{"compound": "AlCuSTe", "space_group": "#24", "system": "Al-site Cd (Cd(Al)), site fraction 1/8", "method": "PBEsol+D3(BJ)", "remark": "doubtful: it includes the strain energy of another functional's geometry", "substitution energy [eV]": 1.0}
{"compound": "Pt2RhSc", "space_group": "#123", "system": "Sc-site Hf (Hf(Sc)), site fraction 1/8", "method": "GGA-PBEsol", "substitution energy [eV]": -0.6}
{"compound": "TaTi2B6", "space_group": "#191", "system": "B-site Ga (Ga(B)), site fraction 1/18", "method": "PET-OMAD-S (machine-learned potential)", "substitution energy [eV]": 3.7}
{"compound": "ScCuZnAl", "space_group": "F-43m", "system": "Ti substituting for Sc, 1 in 8", "method": "MACE-MPA-0 (machine-learned potential)", "substitution energy [eV]": 0.7}
{"compound": "chalcopyrite ZnSnP2", "space_group": "I-42d", "system": "Lu substituting for Sn, 1 in 10", "method": "r²SCAN+SOC", "remark": "doubtful: it includes the strain energy of another functional's geometry", "substitution energy [eV]": -0.9}
{"compound": "Ir5TiMg2B2", "space_group": "#127", "system": "Ti-site Zr (Zr(Ti)), site fraction 1/4", "method": "PET-MAD-S 1.6 (machine-learned potential)", "substitution energy [eV]": 0.6}
{"compound": "ZnK2Ge2O6", "space_group": "#20", "system": "Zn-site Al (Al(Zn)), site fraction 1/4", "method": "PBEsol+D3", "remark": "doubtful: it includes the strain energy of another functional's geometry", "substitution energy [eV]": -2.1}
{"compound": "InZr3N2", "space_group": "#194", "system": "N-site B (B(N)), site fraction 1/12", "method": "GGA-PBEsol", "substitution energy [eV]": 2.2}
{"compound": "Cr7Se8", "space_group": "C2/m", "system": "Te substituting for Se (site 1 of 3), 1 in 16", "method": "MS-PBEl", "remark": "doubtful: it includes the strain energy of another functional's geometry", "substitution energy [eV]": 0.9}
{"compound": "AlGa2InP4", "space_group": "#156", "system": "In-site Tl (Tl(In)), site fraction 1/4", "method": "PET-OMat-S (machine-learned potential)", "substitution energy [eV]": 1.0}
{"compound": "NiCoY2O6", "space_group": "#148", "system": "Ni-site Mg (Mg(Ni)), site fraction 1/4", "method": "r²SCAN", "substitution energy [eV]": -3.3}
{"compound": "TaW3N4", "space_group": "Pmm2", "system": "Sb substituting for W (site 2 of 3), 1 in 12", "method": "HSE", "substitution energy [eV]": 3.2}
{"compound": "Pt3Mo7W2", "space_group": "#6", "system": "Mo-site Hf (Hf(Mo)) (site 3 of 4), site fraction 1/14", "method": "GGA-PBEsol", "substitution energy [eV]": -0.4}
{"compound": "AlAgS2", "space_group": "#156", "system": "S-site C (C(S)) (4-fold site), site fraction 1/18", "method": "HSE", "remark": "doubtful: it includes the strain energy of another functional's geometry", "substitution energy [eV]": 6.6}
{"compound": "Rh2CuO4", "space_group": "#141", "system": "O-site S (S(O)), site fraction 1/16", "method": "BEEF-vdW", "remark": "doubtful: it includes the strain energy of another functional's geometry", "substitution energy [eV]": 1.0}
{"compound": "PdK5O2Br", "space_group": "#123", "system": "K-site Ca (Ca(K)) (10-fold site), site fraction 1/20", "method": "r²SCAN", "substitution energy [eV]": -0.6}